Simulation summary

tetragonal LiBeP (P4/nmm)
functional: r2SCAN, on the structure from HSE06, of the electrons alone, at long wavelengths
index of refraction computed with r²SCAN: 2.741
r2SCAN birefringence: 0.302

monoclinic K4Li3Be3(BF4)F12 (Cc)
functional: r2SCAN, on the structure from r2SCAN+rVV10, of the electrons alone, at long wavelengths
index of refraction computed with r²SCAN: 1.309
r2SCAN birefringence: 0.001

ilmenite MgTiO3
functional: r2SCAN, on the structure from HSE06, of the electrons alone, at long wavelengths
index of refraction computed with r²SCAN: 2.088
r2SCAN birefringence: 0.268
measured: refractive index 2.19 (geikielite (hexagonal), mean index)

beta-GaO(OH)
functional: r2SCAN, on the structure from r2SCAN+D4, of the electrons alone, at long wavelengths
index of refraction computed with r²SCAN: 1.911
r2SCAN birefringence: 0.022
measured: GaO(OH) (orthorhombic, Pnma): refractive index 1.84 (single value)

triclinic Tl4WO5 (P-1)
functional: r2SCAN, on the structure from HSE06, of the electrons alone, at long wavelengths
index of refraction computed with r²SCAN: 2.536
r2SCAN birefringence: 0.403